Computed values

crystal, symmetry, system, method, remark, result
Ag2Al2SeS3, C2, -, DFT-PBEsol, -, m_h* (harmonic average over directions) 0.556 m0; shear modulus (VRH average) 19.83 GPa; Hill-averaged Young's modulus 54.40 GPa; max. Γ phonon freq. (computed cell) 431.6 cm⁻¹; alloy formation enthalpy from the I-42d parent compounds AgAlSe2 and AgAlS2 3.404 meV/atom; isotropic Poisson ratio (VRH) 0.371
Li2Cd2PBi, R3m, -, DFT-PBEsol, -, ΔE_f -0.31 eV atom⁻¹
anticotunnite lithium sulphide, -, "-1.5% biaxial strain in (100), no Poisson relaxation", mTASK, -, calculated energy band gap 6.22 eV
iron digermanide (FeGe2), Fmmm, -, HISS, -, V/N 14.9 Å^3/atom
K2SrSnTe4, I-42m, uniaxially strained by -0.75% along [100], DFT-PBEsol, doubtful, mean high-frequency relative permittivity 7.445; polarization-averaged long-wavelength refractive index 2.729
SrCa2As2, P-3m1, +1.2% (0001) biaxial strain, r²SCAN+D3(BJ)-ATM, without LO-TO splitting, maximum zone-center phonon frequency (no LO-TO splitting) 216 cm⁻¹
TaWMo4, Cmmm, "-3% biaxial strain in (010), no Poisson relaxation", DFT-r2SCAN, -, electronic DOS in a window of about ±0.2 eV centered on the Fermi energy 0.439 states/eV per atom; strain energy 62.92 meV/atom; mean biaxial stress (tension positive) -22.57 GPa
Sc6YGaO12, R-3, -, MACE-MPA-0 (machine-learned potential), without LO-TO splitting, maximum zone-center phonon frequency (no LO-TO splitting) 601 cm⁻¹
Sn2Ge2Se3Te, Pm, +3% uniaxial strain along [010], r²SCAN+rVV10, without LO-TO splitting, maximum zone-center phonon frequency (no LO-TO splitting) 210 cm⁻¹
Ga2Al2As3Sb, Cmm2, -, GFN1-xTB (tight binding), -, lowest zone-centre optic mode frequency (negative when imaginary) 36.29 cm⁻¹
BeZn3O4, I-42m, at 2.5 GPa, SevenNet-0 (machine-learned potential), -, V/N 10.6 Å^3/atom
La2Cr2O3S2, I4/mmm, -, WC, not the ground state; doubtful: it includes the strain energy of another functional's geometry, ΔE_f -2.25 eV atom⁻¹
Na2AgAsTe4, I-4, -, DFT-HSE06, -, calculated energy band gap 1.11 eV
Ta2Ni4Al3Ge3, I4/mmm, -, DFT-HSE06, -, electronic DOS in a window of about ±0.4 eV centered on the Fermi energy 0.198 states/eV per atom
Hf4BN, Cmmm, -, DFT-PBEsol, -, V/N 16.2 Å^3/atom
Ti3TaIn2, P4/mmm, pressurized to 2.5 GPa, SCAN+rVV10, -, electronic DOS in a window of about ±0.2 eV centered on the Fermi energy 0.618 states/eV per atom
HfZrSnSe6, P312, -0.5% (0001) biaxial strain, PET-OMat-S+D3(BJ) (machine-learned potential), without LO-TO splitting, maximum zone-center phonon frequency (no LO-TO splitting) 238 cm⁻¹
TaW3Mo4, Pmmm, -1.5% (100) biaxial strain, LAK, -, electronic DOS in a window of about ±0.2 eV centered on the Fermi energy 0.439 states/eV per atom
ZrTiPSe2, P2/m, -, PBEsol+DMFT, -, largest persistent d-electron local moment in the paramagnet 0.116 Bohr magnetons; largest instantaneous d-shell moment m_inst 1.553 Bohr magnetons; quasiparticle mass enhancement 1.094
SrAgZnGa, R3m, cell parameters taken from SrPdZnGa, DFT-r2SCAN, doubtful, Drude plasma frequency for light polarized along c 2.926 eV; ρ_0λ along c 38.08 10⁻¹⁶ Ω m²
Mo2Al, Fmmm, -, DFT-HSE06, doubtful: it includes the strain energy of another functional's geometry, ΔE_f -0.08 eV atom⁻¹
ScRuPtSn, I-4m2, -, DFT-PBEsol, -, "product of resistivity and electron mean free path, averaged over directions 15.74 10⁻¹⁶ Ω m²; (ρλ)_ab 64.21 10⁻¹⁶ Ω m²; ρ_0λ along c 6.273 10⁻¹⁶ Ω m²; isotropic Poisson ratio (VRH) 0.298; polycrystalline longitudinal sound velocity 5.028 km/s; transverse elastic wave velocity in the polycrystal 2.697 km/s"
carbon diselenide (CSe2), Cmce, pressurized to 1.5 GPa, PBEsol+D3(BJ), doubtful: it relaxed to a cell whose proportions differ from the given one's by over 8%, V/N 22.5 Å^3/atom
Ca4B2O6BrCl, P3m1, -, DFT-HSE06, doubtful: it includes the strain energy of another functional's geometry, ΔE_f -2.84 eV atom⁻¹
CrB-type nickel monoboride, -, [010]–[100] shear strain: +3%, DFT-r2SCAN, -, ⟨d_NN⟩ 1.934 angstrom; shortest bond length from Ni to its first coordination sphere 2.085 angstrom; longest Ni–neighbour distance in the first coordination sphere 2.179 angstrom
AgY2, P4/mmm, -, DFT-r2SCAN, -, ΔE_f -0.21 eV atom⁻¹
InGa3As4, I-42m, at 3 GPa, DFT-PBEsol, -, lowest zone-centre optic mode frequency (negative when imaginary) 58.42 cm⁻¹
AuCuHgSnS4, I-4, -, WC, -, ΔE_f -0.24 eV atom⁻¹
Ti2MoZr6N3, C2/m, -, DFT (LDA), doubtful: it includes the strain energy of another functional's geometry, alloy formation enthalpy from the Immm parent compounds MoZr2N and TiZr2N -15.84 meV/atom
Na2YAgI2Br4, P1, -, DFT (LDA), -, V/N 30.7 Å^3/atom
Pb4Sn2S2TeSe3, C2, -, HSE12, doubtful, average electron effective mass 0.15 m0
YNi4Si, Cmmm, -, DFT (LDA), -, V/N 12.8 Å^3/atom